With GGA-PBEsol, we obtain for CuNaRbP (#11) an incompressibility of 19 GPa.